formula  symmetry  case  functional  remark  result
antiperovskite Ca3SnO  Pm-3m  -  HSE06  without LO-TO splitting  highest Γ-point phonon frequency 291 cm^-1
Sb₄S₅  P2₁  -  r2SCAN+D3(BJ)  -  mean atomic volume 29.3 Å³/atom
Ta₃Fe₃Ni₃AlGa₂  Imm2  -  HSE06  -  calculated E_gap 0.00 eV
ordered In₀.₅Al₀.₅Sb  P4̄m2  pressurized to 1 GPa  LAK  -  mean atomic volume 33.2 Å³/atom
NbNi₃  Pmmn  uniaxial [010] strain of -2%  r2SCAN  without LO-TO splitting  highest Γ-point phonon frequency 282 cm^-1
NaHg₂GaS₄  I4̄2m  fixed AgHg₂GaS₄ cell  r2SCAN  -  mean nearest-neighbor separation 2.381 angstrom; mean distance between the sodium site and the 4 closest atoms 2.632 angstrom
Ni3Rh  Pm-3m  -  r2SCAN  -  mean atomic volume 11.5 Å³/atom
Al₈PAs₃Sb₄  R3m  -  PET-MAD-S 1.6 (machine-learned potential)  -  bulk modulus B_0 59 GPa
Rb₂BaSrSb₂  P4̄m2  -  LDA  -  mean atomic volume 43.9 Å³/atom
CrNi  P4/mmm  -  HSE06  -  ΔH_f 0.76 eV per atom
Y₂GeSe  R3̄m  -  LDA  -  mean density of states in a window of roughly ±0.4 eV centred on E_F 0.267 states/eV per atom
ordered ScTe₀.₅S₀.₅  P6₃/mmc  -  PBEsol  -  bulk resistivity at room temperature 28.3 μΩ-cm